{"compound": "Ba2 H2 S1", "space_group": "I4/mmm", "method": "N12", "lowest ω_opt(Γ) (< 0 if imaginary) [cm-1]": 66.81}
{"compound": "YPdP", "space_group": "F-43m", "method": "LDA", "remark": "doubtful", "CBM effective mass [m_e]": 0.40}
{"compound": "As5 Mo6 P1", "space_group": "P-62m", "method": "SCAN", "calculated energy band gap [eV]": 0.0}
{"compound": "Ga2AlPN2", "space_group": "Imm2", "method": "PET-OMAD-S (machine-learned potential)", "formation energy per atom [eV atom⁻¹]": -0.5}